First-principles data

* YAG (Y3Al5O12) (Ia-3d), La on Al's site, on the 16a site with 6 O neighbours at a mean 1.92 Å: r²SCAN (remark: this charge state isn't settled) distance from the La atom to its nearest neighbour, O (charge -1) 2.29 Å, displacement of the La atom from the lattice site (charge -1) 0.09 Å